Relaxed structures from a DFT study of Y substituting for Hf at the (110) twin boundary in monoclinic HfO2

They can include metastable forms and reference structures, such as a clean host or a free molecule. Learned potentials proposed many of the starting structures, and made any amorphous part.

A periodic cell (Hf107O216Y, charge -1), relaxed in r2SCAN:
324
Lattice="9.7484 7.2311 0 -6.1364 7.2311 0 0 0 32.7046" pbc="T T T"
O -2.267 8.071 0.001
O 3.028 8.074 0.001
O 8.321 8.072 -0.002
Hf -3.909 6.665 0.077
Hf 1.387 6.665 0.079
Hf 6.679 6.667 0.077
O 1.181 1.119 0.333
O 0.341 8.35 0.337
O 5.635 8.353 0.336
O -0.108 6.233 1.703
O 5.183 6.239 1.698
O -2.768 6.287 1.73
O 2.528 6.293 1.734
O 7.822 6.294 1.732
O 4.343 13.463 1.696
Hf -0.423 0.766 1.817
Hf -1.263 7.996 1.821
Hf 4.031 8.001 1.821
O 2.344 3.199 1.871
O 1.504 10.428 1.873
O 6.796 10.43 1.875
O -0.275 2.844 2.041
Hf -1.372 4.564 2.044
Hf 3.925 4.566 2.035
O -1.116 10.074 2.047
O 4.183 10.079 2.047
Hf 3.083 11.797 2.04
O 1.18 1.017 3.207
O 0.342 8.254 3.218
O 5.635 8.255 3.22
Hf -3.971 6.502 3.45
Hf 1.323 6.503 3.453
Hf 6.62 6.507 3.451
Hf 1.292 3.026 3.607
O -2.268 7.787 3.643
O 3.016 7.808 3.642
O 8.315 7.808 3.643
Hf 0.455 10.264 3.608
Hf 5.747 10.266 3.613
O -2.554 4.746 3.83
O 0.075 4.763 3.786
O 2.741 4.753 3.823
O 5.383 4.765 3.766
O 1.904 11.984 3.825
O 4.531 11.997 3.781
O 2.551 2.566 5.198
O -0.098 2.571 5.286
O -0.928 9.805 5.282
O 4.359 9.809 5.272
O 1.714 9.862 5.252
O 7.006 9.851 5.259
O -3.886 6.857 5.443
O 1.413 6.869 5.447
O 6.711 6.866 5.443
Hf -1.298 4.342 5.52
Hf 3.997 4.335 5.494
Hf 3.154 11.57 5.511
Hf -2.201 8.136 5.678
Hf 3.106 8.134 5.679
Hf 8.394 8.126 5.681
O -1.253 6.351 5.93
O 4.058 6.356 5.929
O 3.213 13.578 5.921
O 0.412 4.595 6.747
O 4.874 11.818 6.744
O 5.705 4.592 6.765
Hf 1.339 2.796 7.025
Hf 0.508 10.035 7.033
Hf 5.8 10.035 7.033
O 3.035 3.98 7.185
Hf -4.842 6.592 7.229
Hf 0.447 6.603 7.228
Hf 5.744 6.603 7.239
O -2.22 4.023 7.307
O 2.228 11.271 7.299
O 0.061 1.106 7.416
O 1.894 8.342 7.449
O -0.763 8.36 7.42
O 4.526 8.385 7.405
O -3.414 8.296 7.463
O 7.172 8.312 7.47
O -3.583 6.142 8.881
O -0.928 6.091 8.915
O 4.441 6.229 8.925
O 7.038 6.157 8.88
O 1.683 6.256 8.882
O 3.535 13.334 8.919
O 1.285 3.143 9.022
O 0.536 10.44 9.043
O 5.813 10.444 9.041
Hf -2.13 7.866 9.137
Hf 3.154 7.899 9.133
Hf 8.45 7.873 9.129
Hf -2.204 4.437 9.324
Y 3.112 4.465 9.296
Hf 2.256 11.679 9.321
O -1.313 2.634 9.624
O -2.069 9.794 9.648
O 3.183 9.894 9.602
O 0.385 0.872 10.425
O -0.422 8.091 10.432
O 4.847 8.143 10.462
Hf -4.794 6.334 10.677
Hf 0.509 6.32 10.68
Hf 5.799 6.345 10.679
Hf 0.444 2.9 10.83
Hf -0.396 10.113 10.836
Hf 4.904 10.138 10.846
O -3.092 7.557 10.914
O 2.219 7.587 10.921
O 7.493 7.589 10.911
O -3.413 4.607 11.096
O -0.787 4.664 11.055
O 4.591 4.67 11.139
O 1.065 11.849 11.086
O 3.693 11.902 11.069
O 1.815 4.607 11.174
O 1.709 2.444 12.516
O 0.869 9.717 12.527
O 6.161 9.72 12.528
O -0.925 2.47 12.569
O -1.763 9.687 12.579
O 3.53 9.71 12.571
Hf -2.142 4.199 12.742
Hf 3.153 4.197 12.724
O -4.712 6.648 12.712
O 0.579 6.68 12.716
O 5.881 6.672 12.716
Hf 2.306 11.432 12.739
Hf -3.013 7.958 12.902
Hf 2.285 7.96 12.906
Hf 7.578 7.961 12.906
O -2.032 6.203 13.143
O 3.259 6.205 13.149
O 2.421 13.441 13.139
Hf 0.53 2.661 14.298
O -0.574 4.382 14.304
O 4.712 4.381 14.331
Hf -0.32 9.897 14.309
Hf 4.978 9.898 14.313
O 3.87 11.614 14.318
O -3.194 4.036 14.481
O 2.105 4.023 14.47
Hf -0.425 6.463 14.531
Hf 4.866 6.458 14.533
O 1.255 11.271 14.477
Hf 4.026 13.692 14.534
O -0.738 0.997 14.65
O -4.218 8.161 14.621
O 1.078 8.177 14.625
O 6.375 8.177 14.623
O -1.581 8.225 14.657
O 3.716 8.229 14.651
O -2.028 6.109 16.022
O 3.263 6.113 16.021
O 2.423 13.345 16.02
Hf -3.074 7.795 16.273
Hf 2.22 7.799 16.274
Hf 7.515 7.799 16.274
O 1.016 2.758 16.368
Hf -2.643 4.175 16.428
Hf 2.656 4.171 16.416
O -4.717 6.387 16.355
O 0.577 6.393 16.353
O 5.871 6.397 16.355
O 0.176 9.99 16.375
O 5.469 9.991 16.376
Hf 1.812 11.406 16.423
O -1.594 2.493 16.721
O -2.436 9.72 16.722
O 2.86 9.725 16.72
O -3.781 4.554 18.096
O -1.146 4.614 18.079
O 1.516 4.553 18.087
O 4.15 4.614 18.077
O 0.673 11.788 18.092
O 3.307 11.846 18.079
Hf 0.01 2.851 18.172
O -3.585 7.637 18.24
O 1.708 7.64 18.24
O 7.004 7.64 18.241
Hf -0.833 10.082 18.176
Hf 4.461 10.082 18.179
Hf -5.178 6.283 18.398
Hf 0.118 6.283 18.395
Hf 5.412 6.283 18.397
O -0.124 0.778 18.452
O -0.966 8.008 18.454
O 4.328 8.009 18.454
O -1.597 2.595 19.596
O -2.439 9.826 19.597
O 2.855 9.827 19.597
Hf -2.576 4.346 19.805
Hf 2.717 4.346 19.8
Hf 1.876 11.579 19.803
O 1.019 3.051 20.01
Hf -2.547 7.815 19.967
Hf 2.747 7.815 19.967
Hf 8.043 7.817 19.967
O 0.177 10.283 20.012
O 5.472 10.281 20.014
O -4 6.096 20.2
O -1.337 6.08 20.166
O 1.295 6.095 20.197
O 3.958 6.081 20.164
O 6.59 6.096 20.199
O 3.116 13.313 20.165
O -3.816 8.23 21.621
O 1.479 8.229 21.621
O 6.774 8.23 21.621
O -0.324 1.046 21.658
O -1.166 8.277 21.658
O 4.129 8.277 21.658
O -2.671 3.984 21.811
O 2.624 3.984 21.808
O 1.783 11.216 21.81
Hf -5.257 6.512 21.866
Hf 0.038 6.512 21.865
Hf 5.333 6.512 21.866
Hf 0.933 2.723 22.029
Hf 0.091 9.954 22.03
Hf 5.386 9.953 22.032
O -0.016 4.501 22.301
O 5.278 4.501 22.301
O 4.437 11.732 22.302
O -1.68 6.264 23.12
O 3.615 6.264 23.119
O 2.774 13.496 23.12
Hf -2.61 8.051 23.386
Hf 2.684 8.051 23.386
Hf 7.979 8.051 23.387
Hf -1.715 4.258 23.581
Hf 3.579 4.258 23.58
Hf 2.738 11.489 23.581
O -4.33 6.814 23.658
O 0.965 6.814 23.658
O 6.259 6.814 23.658
O -0.503 2.492 23.784
O 2.146 2.536 23.826
O -1.344 9.723 23.783
O 3.95 9.723 23.784
O 1.305 9.767 23.826
O 6.6 9.767 23.827
O -2.987 4.695 25.232
O 2.307 4.694 25.231
O 1.466 11.925 25.232
O -0.338 4.739 25.276
O 4.956 4.739 25.276
O 4.115 11.97 25.276
O -2.647 7.648 25.4
O 2.648 7.647 25.4
O 7.943 7.647 25.4
Hf 0.874 2.973 25.473
Hf 0.033 10.204 25.473
Hf 5.328 10.204 25.474
Hf -4.366 6.411 25.669
Hf 0.928 6.411 25.668
Hf 6.223 6.411 25.668
O 0.839 0.966 25.94
O -0.002 8.197 25.94
O 5.293 8.197 25.94
O -0.824 2.73 26.759
O -1.665 9.961 26.759
O 3.63 9.961 26.759
Hf -1.773 4.508 27.024
Hf 3.522 4.508 27.024
Hf 2.68 11.74 27.024
O 1.83 3.246 27.247
Hf -1.72 7.95 27.189
Hf 3.574 7.95 27.189
Hf 8.869 7.95 27.189
O 0.989 10.477 27.247
O 6.284 10.477 27.247
O -3.162 6.232 27.437
O -0.517 6.185 27.402
O 2.133 6.232 27.437
O 4.778 6.184 27.402
O 7.428 6.231 27.437
O 3.936 13.416 27.402
O 0.496 1.149 28.895
O -2.978 8.365 28.86
O -0.346 8.38 28.895
O 2.317 8.365 28.86
O 4.949 8.38 28.895
O 7.612 8.364 28.859
O -1.86 4.181 29.045
O 3.435 4.181 29.045
O 2.593 11.412 29.045
Hf -4.43 6.646 29.087
Hf 0.865 6.646 29.088
Hf 6.16 6.646 29.087
Hf 1.736 2.885 29.251
Hf 0.895 10.116 29.25
Hf 6.189 10.116 29.251
O 0.757 4.636 29.463
O 6.051 4.635 29.463
O 5.21 11.867 29.462
O -0.716 6.454 30.609
O 4.58 6.454 30.611
O 3.738 13.685 30.609
Hf -1.801 8.178 30.66
Hf 3.494 8.178 30.659
Hf 8.789 8.178 30.658
O -3.392 6.822 30.817
O 1.903 6.823 30.818
O 7.198 6.821 30.817
Hf -0.85 4.38 30.879
Hf 4.445 4.38 30.878
Hf 3.604 11.611 30.878
O 0.304 2.617 30.979
O 2.94 2.676 30.964
O -0.537 9.848 30.981
O 4.758 9.848 30.979
O 2.098 9.907 30.963
O 7.393 9.907 30.963
O 0.752 4.738 32.339
O 6.045 4.737 32.343
O 5.206 11.968 32.338
Hf 1.797 3.055 32.627
Hf 0.958 10.285 32.627
Hf 6.254 10.287 32.629
O -1.857 4.468 32.685
O 3.435 4.472 32.683
O 2.595 11.701 32.684

A periodic cell (Hf107O216Y, charge -1), relaxed in r2SCAN:
324
Lattice="9.7484 7.2311 0 -6.1364 7.2311 0 0 0 32.7046" pbc="T T T"
Hf -3.909 6.625 0.088
Hf 1.386 6.625 0.087
Hf 6.681 6.625 0.087
O 1.191 1.083 0.35
O 0.349 8.314 0.35
O 5.644 8.314 0.35
O -0.111 6.214 1.717
O 5.184 6.214 1.717
O 4.342 13.445 1.717
Hf -0.42 0.744 1.814
O -2.768 6.267 1.752
O 2.527 6.267 1.752
O 7.822 6.267 1.752
Hf -1.262 7.975 1.815
Hf 4.034 7.975 1.814
O 2.37 3.148 1.877
O 1.528 10.38 1.877
O 6.823 10.38 1.877
O -0.239 2.833 2.004
Hf -1.369 4.539 2.025
Hf 3.926 4.539 2.025
O -1.081 10.064 2.005
O 4.215 10.064 2.004
Hf 3.084 11.77 2.026
O 1.175 0.998 3.235
O 0.333 8.229 3.236
O 5.628 8.229 3.235
Hf -3.968 6.486 3.457
Hf 1.327 6.486 3.456
Hf 6.622 6.486 3.456
Hf 1.312 3.008 3.609
O -2.279 7.801 3.641
O 3.015 7.802 3.64
O 8.311 7.801 3.64
Hf 0.47 10.239 3.61
Hf 5.765 10.239 3.609
O -2.533 4.72 3.823
O 0.096 4.731 3.78
O 2.762 4.721 3.823
O 5.391 4.731 3.78
O 1.921 11.951 3.824
O 4.549 11.962 3.78
O -0.077 2.552 5.282
O 2.572 2.597 5.254
O -0.919 9.784 5.282
O 1.73 9.829 5.255
O 4.376 9.783 5.281
O 7.026 9.827 5.253
O 6.739 6.831 5.45
Hf -1.277 4.315 5.507
Hf 4.018 4.316 5.507
O -3.852 6.832 5.451
O 1.443 6.832 5.45
Hf 3.176 11.547 5.508
Hf -2.17 8.107 5.675
Hf 3.125 8.107 5.674
Hf 8.421 8.105 5.675
O -1.211 6.33 5.912
O 4.086 6.331 5.91
O 3.243 13.561 5.912
O 0.44 4.564 6.747
O 5.736 4.564 6.747
O 4.895 11.794 6.745
Hf 1.372 2.778 7.03
Hf 0.531 10.011 7.033
Hf 5.826 10.009 7.03
Hf -4.818 6.569 7.231
Hf 0.476 6.571 7.229
Hf 5.772 6.571 7.229
O -2.201 4.012 7.289
O 3.093 4.016 7.289
O 2.252 11.246 7.292
O 0.105 1.103 7.408
O -0.736 8.336 7.408
O 4.558 8.335 7.407
O -3.384 8.292 7.46
O 1.911 8.293 7.458
O 7.207 8.288 7.459
O -3.541 6.13 8.862
O -0.899 6.089 8.902
O 1.752 6.137 8.863
O 4.397 6.09 8.899
O 7.044 6.133 8.869
O 3.553 13.315 8.9
O 1.411 3.186 9.031
O 0.567 10.417 9.036
O 5.862 10.411 9.03
Hf -2.113 7.856 9.125
Hf 3.183 7.856 9.12
Hf 8.479 7.852 9.126
Hf -2.163 4.416 9.312
Hf 3.132 4.422 9.312
Hf 2.288 11.647 9.316
O -1.237 2.625 9.571
O -2.077 9.864 9.572
O 3.219 9.86 9.572
O 0.447 0.867 10.367
O -0.399 8.104 10.373
O 4.899 8.1 10.372
Hf -4.751 6.315 10.674
Hf 0.542 6.321 10.672
Hf 5.839 6.323 10.673
Hf 0.489 2.875 10.829
Hf -0.361 10.11 10.839
Hf 4.941 10.107 10.833
O -3.052 7.565 10.892
O 2.247 7.569 10.893
O 7.546 7.557 10.902
O -0.717 4.637 11.025
O 4.574 4.653 11.03
O 3.73 11.871 11.031
O -3.368 4.582 11.067
O 1.928 4.605 11.069
O 1.083 11.824 11.081
O -0.88 2.403 12.515
O 1.757 2.466 12.473
O -1.736 9.681 12.514
O 0.902 9.683 12.5
O 3.566 9.664 12.525
O 6.2 9.672 12.49
Hf -2.086 4.166 12.731
Hf 3.199 4.184 12.731
O -4.682 6.626 12.671
O 0.614 6.675 12.672
O 5.903 6.676 12.687
Hf 2.364 11.414 12.739
Hf -2.982 7.933 12.917
Hf 2.313 7.945 12.911
Hf 7.613 7.941 12.923
O -2.013 6.168 13.107
O 3.291 6.196 13.13
O 2.448 13.419 13.134
O -0.453 4.372 14.114
O 4.824 4.397 14.176
O 3.975 11.614 14.183
Hf 0.574 2.616 14.276
Hf -0.289 9.873 14.288
Hf 5.013 9.875 14.291
O -3.098 3.934 14.466
O 2.177 3.981 14.461
Hf -0.394 6.417 14.524
Hf 4.913 6.452 14.528
O 1.348 11.193 14.472
Hf 4.077 13.681 14.546
O -4.236 8.133 14.569
O 1.125 8.135 14.645
O -1.509 8.202 14.56
O 3.746 8.22 14.642
O -0.725 0.984 14.661
O 6.41 8.138 14.655
O -1.882 5.97 15.959
O 3.345 6.104 16.015
O 2.462 13.305 16.002
O 0.931 2.803 16.34
O -4.673 6.194 16.35
O 0.696 6.26 16.323
O 5.942 6.3 16.342
Hf 2.262 7.776 16.306
Hf 7.566 7.77 16.332
O 0.118 10.009 16.348
O 5.359 10.035 16.345
Hf -2.728 4.205 16.45
Hf 2.545 4.246 16.44
Y -2.985 7.813 16.372
Hf 1.741 11.412 16.449
O -1.683 2.513 16.709
O 2.784 9.727 16.715
O -2.447 9.906 16.678
O 1.418 4.523 18.139
O -1.22 4.569 18.119
O 4.058 4.635 18.147
Hf -0.925 10.092 18.145
O 5.888 11.748 18.145
O 0.582 11.76 18.116
O 3.216 11.801 18.1
O -0.364 0.69 18.248
Hf -0.069 2.805 18.154
O 1.542 7.691 18.233
O 6.817 7.722 18.247
Hf 4.388 10.055 18.166
O -1.175 7.953 18.28
O 4.142 7.951 18.322
Hf -5.254 6.259 18.361
Hf 0.027 6.26 18.35
Hf 5.326 6.278 18.368
O -3.868 7.76 18.376
O -1.636 2.56 19.621
O -2.474 9.818 19.623
O 2.808 9.802 19.62
Hf -2.646 4.311 19.82
Hf 2.638 4.317 19.816
Hf 1.797 11.54 19.807
Hf 7.933 7.79 19.945
O 0.964 2.968 20.003
Hf -2.665 7.803 19.961
Hf 2.632 7.795 19.951
O 0.127 10.21 20.001
O 5.423 10.191 20.007
O -1.429 6.093 20.143
O 3.026 13.316 20.145
O -4.085 6.03 20.212
O 1.186 6.09 20.167
O 3.852 6.098 20.184
O 6.489 6.08 20.169
O -3.901 8.195 21.628
O 1.394 8.195 21.623
O 6.689 8.187 21.622
O -0.412 1.009 21.654
O -1.251 8.25 21.67
O 4.036 8.252 21.665
O -2.762 3.953 21.822
O 2.517 3.976 21.822
O 1.684 11.206 21.815
Hf -5.34 6.475 21.854
Hf -0.054 6.485 21.854
Hf 5.24 6.486 21.857
Hf 0.844 2.686 22.021
Hf 0.006 9.924 22.02
Hf 5.302 9.916 22.026
O -0.118 4.465 22.269
O 5.177 4.466 22.271
O 4.34 11.689 22.281
O -1.757 6.231 23.123
O 3.545 6.236 23.137
O 2.701 13.46 23.127
Hf -2.689 8.018 23.384
Hf 2.604 8.019 23.381
Hf 7.902 8.013 23.378
Hf -1.793 4.222 23.579
Hf 3.499 4.226 23.578
Hf 2.659 11.454 23.578
O -4.405 6.77 23.655
O 0.889 6.77 23.652
O 6.186 6.771 23.655
O -0.58 2.46 23.783
O 2.067 2.501 23.824
O -1.424 9.698 23.789
O 1.224 9.735 23.82
O 3.871 9.691 23.793
O 6.521 9.728 23.828
O -3.061 4.657 25.235
O 2.234 4.658 25.235
O 1.393 11.888 25.236
O -0.411 4.705 25.276
O 4.883 4.706 25.28
O 4.041 11.936 25.279
O -2.718 7.612 25.4
O 2.573 7.616 25.4
O 7.873 7.611 25.398
Hf 0.803 2.938 25.473
Hf -0.04 10.171 25.473
Hf 5.255 10.169 25.473
Hf -4.436 6.375 25.663
Hf 0.859 6.376 25.663
Hf 6.154 6.376 25.663
O 0.771 0.932 25.943
O -0.073 8.163 25.94
O 5.224 8.163 25.944
O -0.897 2.693 26.754
O -1.739 9.925 26.756
O 3.557 9.925 26.758
Hf -1.842 4.474 27.022
Hf 3.453 4.475 27.022
Hf 2.612 11.705 27.022
Hf -1.788 7.915 27.183
Hf 3.506 7.915 27.183
Hf 8.801 7.915 27.182
O 1.757 3.217 27.254
O 0.916 10.447 27.255
O 6.211 10.448 27.255
O -0.582 6.15 27.405
O -3.226 6.197 27.439
O 2.068 6.197 27.438
O 4.712 6.15 27.408
O 7.363 6.197 27.439
O 3.871 13.381 27.407
O 0.431 1.124 28.898
O -3.043 8.337 28.858
O 2.252 8.336 28.858
O 7.547 8.337 28.857
O -0.41 8.355 28.898
O 4.885 8.355 28.899
O -1.909 4.133 29.047
O 3.385 4.133 29.047
O 2.544 11.364 29.047
Hf -4.494 6.615 29.085
Hf 0.801 6.615 29.085
Hf 6.096 6.615 29.085
Hf 1.683 2.849 29.257
Hf 0.842 10.081 29.258
Hf 6.137 10.08 29.258
O 0.711 4.605 29.48
O 6.005 4.605 29.48
O 5.164 11.836 29.48
O -0.789 6.414 30.581
O 4.506 6.414 30.582
Hf -1.851 8.148 30.646
Hf 3.444 8.148 30.646
Hf 8.738 8.148 30.646
O 3.665 13.645 30.581
O -3.459 6.808 30.82
O 1.836 6.808 30.82
O 7.131 6.808 30.82
Hf -0.903 4.349 30.876
Hf 4.392 4.349 30.876
Hf 3.55 11.58 30.876
O 0.255 2.583 30.996
O 2.888 2.645 30.984
O -0.587 9.814 30.996
O 4.708 9.814 30.996
O 2.047 9.876 30.985
O 7.342 9.877 30.984
O 0.69 4.714 32.357
O 5.985 4.714 32.357
O 5.143 11.946 32.357
Hf 1.747 3.034 32.644
Hf 0.905 10.266 32.644
Hf 6.2 10.266 32.644
O -1.925 4.478 32.681
O 3.37 4.478 32.68
O -2.256 8.011 32.7
O 3.038 8.011 32.7
O 8.333 8.011 32.7
O 2.528 11.709 32.681

A periodic cell (Hf107O216Y, charge -1), relaxed in r2SCAN:
324
Lattice="9.7484 7.2311 0 -6.1364 7.2311 0 0 0 32.7046" pbc="T T T"
O -1.787 4.339 0.031
O 3.508 4.34 0.031
O 2.666 11.572 0.031
Hf -3.983 6.628 0.059
Hf 1.312 6.629 0.059
Hf 6.607 6.628 0.06
O -2.38 8.111 0.051
O 2.915 8.111 0.051
O 8.21 8.111 0.051
O 1.085 1.076 0.349
O 0.243 8.307 0.349
O 5.539 8.307 0.349
O -2.835 6.233 1.717
O -0.172 6.168 1.717
O 2.46 6.234 1.717
O 5.122 6.169 1.717
O 7.755 6.234 1.718
O 4.281 13.399 1.716
Hf -0.492 0.705 1.849
Hf -1.334 7.936 1.848
Hf 3.961 7.937 1.848
O 2.242 3.174 1.902
O 1.401 10.405 1.902
O 6.696 10.404 1.902
Hf -1.433 4.504 2.088
Hf 3.862 4.505 2.085
Hf 3.02 11.736 2.087
O -0.39 2.761 2.171
O -1.232 9.993 2.171
O 4.065 9.994 2.17
O 1.132 0.959 3.229
O 0.29 8.191 3.231
O 5.585 8.191 3.231
Hf -4.037 6.432 3.458
Hf 1.258 6.432 3.458
Hf 6.553 6.433 3.46
Hf 1.212 2.968 3.64
Hf 0.371 10.2 3.64
Hf 5.666 10.2 3.641
O -2.329 7.7 3.676
O 2.963 7.706 3.675
O 8.26 7.702 3.678
O 0.001 4.714 3.826
O 5.297 4.714 3.825
O 4.454 11.945 3.825
O -2.634 4.692 3.869
O 2.661 4.695 3.867
O 1.82 11.926 3.868
O -0.173 2.496 5.315
O 2.484 2.542 5.276
O -1.011 9.731 5.318
O 4.284 9.732 5.315
O 1.64 9.782 5.283
O 6.933 9.778 5.287
Hf -1.378 4.264 5.547
Hf 3.918 4.266 5.54
O -3.977 6.802 5.463
O 1.32 6.807 5.463
O 6.613 6.806 5.465
Hf 3.074 11.496 5.543
Hf -2.274 8.054 5.703
Hf 3.022 8.057 5.702
Hf 8.314 8.051 5.706
O -1.336 6.271 5.974
O 3.963 6.276 5.971
O 3.121 13.502 5.974
O 0.34 4.511 6.779
O 5.633 4.515 6.784
O 4.794 11.743 6.784
Hf 1.267 2.716 7.059
Hf 0.429 9.956 7.066
Hf 5.724 9.956 7.064
Hf 0.371 6.521 7.248
O -2.308 3.958 7.332
O 2.982 3.957 7.315
Hf -4.923 6.517 7.253
Hf 5.66 6.522 7.256
O 2.145 11.195 7.327
O -0.007 1.047 7.447
O -0.844 8.284 7.448
O 4.449 8.293 7.447
O -3.49 8.226 7.484
O 1.805 8.248 7.484
O 7.096 8.236 7.494
O -1.011 6.029 8.942
O -3.664 6.079 8.912
O 1.636 6.1 8.885
O 4.272 6.062 8.922
O 6.925 6.085 8.913
O 3.439 13.271 8.945
O 1.303 3.066 9.055
Hf 3.062 7.803 9.148
O 0.464 10.346 9.073
O 5.752 10.345 9.078
Hf -2.226 7.799 9.153
Hf 8.364 7.802 9.154
Hf 3.011 4.357 9.33
Hf 2.174 11.595 9.349
Hf -2.283 4.363 9.353
O -1.343 2.58 9.604
O -2.193 9.797 9.602
O 3.115 9.815 9.608
O -0.55 8.036 10.449
O 0.28 0.803 10.475
O 4.733 8.039 10.483
Hf -4.882 6.268 10.717
Hf 0.416 6.252 10.703
Hf 5.709 6.266 10.711
Hf 0.354 2.834 10.877
O -3.208 7.548 10.918
O 2.076 7.561 10.909
O 7.38 7.565 10.917
Hf -0.486 10.055 10.876
Hf 4.812 10.062 10.877
O 1.738 4.538 10.998
O 4.482 4.589 10.986
O -3.495 4.535 11.111
O -0.873 4.594 11.088
O 0.98 11.778 11.106
O 3.609 11.823 11.08
O 1.541 2.385 12.584
O -1.045 2.455 12.608
O -1.78 9.6 12.608
O 0.783 9.7 12.563
O 3.444 9.688 12.609
O 6.05 9.674 12.576
O -4.743 6.512 12.742
O 0.563 6.508 12.74
Hf -2.261 4.149 12.786
Y 3.029 4.182 12.78
O 5.869 6.506 12.75
Hf 2.2 11.38 12.779
Hf -3.066 7.899 12.916
Hf 2.216 7.915 12.91
Hf 7.519 7.881 12.917
O -2.052 6.159 13.125
O 3.299 6.289 13.148
O 2.406 13.381 13.12
Hf 0.461 2.61 14.41
Hf -0.396 9.843 14.381
Hf 4.912 9.852 14.389
O -3.379 4.097 14.499
O -0.807 4.276 14.533
O 1.099 11.293 14.501
O 3.682 11.515 14.528
O 1.835 4.103 14.609
Hf -0.497 6.403 14.587
Hf 4.792 6.435 14.602
O -4.285 8.091 14.584
O 0.996 8.113 14.577
O 6.303 8.113 14.588
O 8.943 8.153 14.636
Hf 3.968 13.636 14.581
O 4.541 4.287 14.665
O -1.648 8.162 14.673
O 3.648 8.222 14.703
O -2.131 6.113 16.033
O 2.331 13.339 16.026
O 3.174 6.139 16.054
Hf -3.16 7.836 16.284
Hf 2.133 7.841 16.279
Hf 7.45 7.815 16.278
Hf -2.528 4.129 16.372
Hf 2.795 4.127 16.372
O -4.819 6.446 16.411
O 0.47 6.473 16.41
O 5.785 6.473 16.423
O 0.36 9.797 16.429
O 5.64 9.827 16.419
Hf 1.917 11.352 16.384
O 1.227 2.486 16.46
O -1.441 2.443 16.696
O -2.283 9.661 16.743
O 2.99 9.684 16.752
O 1.602 4.512 18.04
O -3.691 4.514 18.055
O -1.06 4.581 18.072
O 4.243 4.588 18.094
O 0.759 11.747 18.054
O 3.388 11.823 18.085
Hf 0.114 2.807 18.188
Hf -0.735 10.042 18.198
Hf 4.557 10.052 18.199
O -3.463 7.551 18.271
O 1.825 7.568 18.269
O 7.129 7.571 18.266
Hf 0.193 6.243 18.445
Hf -5.101 6.244 18.451
Hf 5.488 6.252 18.452
O 0.017 0.763 18.594
O -0.82 7.998 18.602
O 4.473 8.007 18.595
O -1.531 2.561 19.59
O -2.374 9.793 19.6
O 2.925 9.799 19.605
Hf -2.495 4.318 19.796
Hf 2.797 4.322 19.792
Hf 1.955 11.554 19.801
O 1.087 3.062 20.035
Hf -2.449 7.785 19.996
Hf 2.843 7.79 19.994
Hf 8.141 7.788 19.997
O 0.246 10.294 20.043
O 5.54 10.296 20.042
O -3.902 6.046 20.244
O -1.244 6.025 20.201
O 1.393 6.047 20.236
O 4.047 6.036 20.205
O 6.687 6.053 20.238
O 3.208 13.261 20.209
O 1.563 8.201 21.649
O -0.237 1.022 21.694
O -3.731 8.201 21.65
O 6.858 8.202 21.651
O -1.078 8.25 21.696
O 4.216 8.254 21.697
O -2.559 3.933 21.821
O 2.732 3.938 21.818
O 1.889 11.171 21.825
Hf -5.167 6.483 21.893
Hf 0.128 6.482 21.89
Hf 5.42 6.484 21.893
Hf 1.025 2.7 22.047
Hf 0.182 9.931 22.052
Hf 5.478 9.931 22.051
O 0.088 4.477 22.357
O 5.38 4.478 22.357
O 4.541 11.709 22.361
O -1.598 6.235 23.148
O 3.697 6.237 23.151
O 2.857 13.469 23.152
Hf -2.526 8.024 23.415
Hf 2.768 8.026 23.415
Hf 8.064 8.025 23.415
Hf -1.634 4.23 23.6
Hf 3.66 4.231 23.598
Hf 2.819 11.463 23.602
O -4.245 6.79 23.692
O 1.048 6.79 23.69
O 6.343 6.79 23.692
O -0.422 2.464 23.823
O -1.264 9.696 23.822
O 4.03 9.696 23.824
O 2.228 2.512 23.854
O 1.386 9.742 23.856
O 6.681 9.742 23.856
O -2.904 4.665 25.267
O -0.258 4.707 25.316
O 2.39 4.665 25.266
O 5.036 4.707 25.316
O 1.549 11.896 25.267
O 4.195 11.939 25.318
O -2.568 7.626 25.437
O 2.726 7.625 25.437
O 8.02 7.626 25.438
Hf 0.954 2.944 25.495
Hf 0.112 10.175 25.496
Hf 5.407 10.175 25.497
Hf -4.288 6.385 25.696
Hf 1.007 6.385 25.695
Hf 6.301 6.385 25.696
O 0.912 0.935 25.972
O 0.071 8.166 25.972
O 5.365 8.167 25.973
O -0.723 2.706 26.828
O -1.565 9.937 26.828
O 3.73 9.937 26.829
Hf -1.693 4.478 27.054
Hf 3.602 4.478 27.054
Hf 2.761 11.709 27.055
Hf -1.641 7.918 27.224
Hf 3.654 7.918 27.224
Hf 8.949 7.919 27.224
O 1.929 3.192 27.269
O 1.087 10.424 27.269
O 6.383 10.424 27.27
O -0.443 6.156 27.441
O 4.852 6.156 27.441
O 4.01 13.387 27.442
O -3.092 6.202 27.469
O 2.203 6.201 27.468
O 7.498 6.201 27.469
O 0.575 1.086 28.95
O -2.893 8.313 28.912
O -0.267 8.317 28.95
O 2.401 8.312 28.912
O 5.028 8.317 28.95
O 7.697 8.312 28.912
O -1.824 4.192 29.089
O 3.47 4.192 29.089
Hf -4.343 6.605 29.121
Hf 0.952 6.605 29.121
Hf 6.247 6.605 29.121
O 2.629 11.423 29.089
Hf 1.79 2.859 29.264
Hf 0.948 10.09 29.265
Hf 6.243 10.09 29.265
O 0.784 4.596 29.476
O 6.079 4.596 29.476
O 5.238 11.827 29.476
Hf -1.745 8.135 30.721
Hf 3.55 8.135 30.721
Hf 8.844 8.134 30.721
O -0.576 6.444 30.78
O 4.719 6.444 30.78
O -3.268 6.711 30.847
O 2.027 6.711 30.847
O 7.321 6.711 30.847
O 3.877 13.675 30.78
Hf -0.8 4.342 30.919
Hf 4.495 4.342 30.918
Hf 3.654 11.573 30.919
O 0.348 2.584 30.994
O 2.988 2.633 30.955
O -0.494 9.815 30.994
O 4.801 9.815 30.994
O 2.147 9.864 30.955
O 7.442 9.864 30.955
O 0.818 4.661 32.369
O 6.113 4.661 32.37
O 5.272 11.892 32.369
Hf 1.848 2.966 32.63
Hf 1.007 10.197 32.631
Hf 6.302 10.197 32.631
